When β-Si3N4(0001) with 6.0 OH and 6.0 NH per nm², after replacing 2.0 OH per nm² by F (1.50 nm² cell) is calculated with rev-vdW-DF2//r2SCAN+rVV10 (remark: the starting surface has a lower form), the vacuum potential energy step change from the unmodified surface, relative to the deep-slab potential is -0.14 eV.
When amorphous HfO2 after F-for-OH substitution at 1.7 nm⁻², from an initial OH coverage of 6.7 nm⁻² (1.20 nm² cell) is calculated with RPBE//r2SCAN+rVV10 (remark: one patch of a glass that a learned potential made), the vacuum potential energy step change from the unmodified surface, relative to the deep-slab potential is 0.44 eV.
When initially clean InP(110) after adsorption of 16.3 F atoms per nm² (1.47 nm² cell) is calculated with HSE06//r2SCAN+rVV10 (remark: a rebuilt layer, which a real surface needn't reach; r2SCAN+rVV10 missed its lab check on level shifts), the vacuum potential energy step change from the unmodified surface, relative to the deep-slab potential is 0.63 eV.
We ran rev-vdW-DF2//r2SCAN+rVV10 on AlN(10-10) from a bare start, with 3.2 N per nm² substituted, each by 3 Cl (0.93 nm² cell) and found that its vacuum potential energy step change from the unmodified surface, relative to the deep-slab potential is 1.68 eV.